W₂MoO₉ (Cmmm, No. 65), biaxially strained by -0.75% in the (001) plane; r2SCAN; maximum first-shell O–neighbour separation r_max: 1.904 Å; strain perpendicular to the (001) plane: 0.094 %
ordered Mg₀.₄Zn₀.₆O (Imm2, No. 44), uniaxial [100] strain of -1.5%; PBEsol; maximum first-shell O–neighbour separation r_max: 1.979 Å; average transverse strain: 0.546 %
CaCuV₄O₁₂ (P1̄, No. 2), biaxially strained by +0.75% in the (001) plane; PBE; maximum first-shell O–neighbour separation r_max: 2.325 Å; strain perpendicular to the (001) plane: -0.323 %
VOF (P21/c), +1% uniaxial strain along [001]; PBEsol; maximum first-shell O–neighbour separation r_max: 2.043 Å; average transverse strain: -0.323 %
SrHfO3 (Imma), -3% biaxial strain in the (001) plane; PBE; maximum first-shell O–neighbour separation r_max: 2.089 Å; strain perpendicular to the (001) plane: 1.892 %
TaNbO5 (P2/m), +0.75% biaxial strain in the (001) plane; PBE; maximum first-shell O–neighbour separation r_max: 1.940 Å; strain perpendicular to the (001) plane: -0.423 %
Hf2SnSiO8 (Cmm2), -1.5% biaxial strain in the (010) plane; PBE; maximum first-shell O–neighbour separation r_max: 2.107 Å; strain perpendicular to the (010) plane: 0.671 %
ordered W₀.₅Mo₀.₅O₃, freestanding sheet, both in-plane lattice constants changed by +4.5%; PBE (remark: doubtful); maximum first-shell O–neighbour separation r_max: 2.270 Å
gamma-tellurium dioxide (P2₁2₁2₁, No. 19); PBE; maximum first-shell O–neighbour separation r_max: 2.102 Å
ordered Mg₀.₇₅Hg₀.₂₅O (Cmmm, No. 65), biaxially strained by -1.5% in the (100) plane; PBE; maximum first-shell O–neighbour separation r_max: 2.399 Å; strain perpendicular to the (100) plane: 1.266 %
TaVO₅ (P2/m, No. 10), under 15 GPa pressure; PBEsol; maximum first-shell O–neighbour separation r_max: 2.021 Å; relative volume variation: -10.15 %
Fe₃Ni₃O₈ (Imm2, No. 44), uniaxial [001] strain of +0.8%; PBEsol (remark: doubtful); maximum first-shell O–neighbour separation r_max: 1.999 Å; average transverse strain: -0.331 %
ordered W₀.₇₅Mo₀.₂₅O₃ (Pmmm, No. 47), uniaxial [100] strain of +0.5%; PBE; maximum first-shell O–neighbour separation r_max: 1.922 Å; average transverse strain: -0.034 %
Sr₂Mn₂O₅ (Pbam, No. 55); r2SCAN (remark: not the ground state); maximum first-shell O–neighbour separation r_max: 2.024 Å
ordered K₀.₅Na₀.₅BiHf₂O₆ (Pmm2, No. 25); PBEsol; maximum first-shell O–neighbour separation r_max: 2.184 Å
ordered Hf₀.₂₅Zr₀.₇₅O₂ (Amm2, No. 38), biaxially strained by -0.5% in the (010) plane; r2SCAN; maximum first-shell O–neighbour separation r_max: 2.610 Å; strain perpendicular to the (010) plane: 0.397 %